{"formula": "amorphous InGaO_x (In/Ga = 1/1)", "case": "Ga atom (bonded to 4 O; 3.91 Å from the defect) at an O vacancy holding one H (charge -1; as H on metal; the missing O was bonded to 4 In; nearest metals In at 2.0 Å, In at 2.1 Å, In at 2.3 Å, In at 2.4 Å and In at 3.8 Å)", "xc": "LAK on r²SCAN geometries", "remark": "such values missed their lab check; a learned potential made the glass; it may ionize in a larger cell; metals trap two of the electrons, and in HSE06 such forms are almost never as stable as charge +1", "quadrupole coupling C_Q of ⁷¹Ga [MHz]": -9.3}